r2SCAN predicts that monoclinic As2Sc4Se3 in C2/m has a hole effective mass (harmonic mean over directions) of 0.429 mₑ.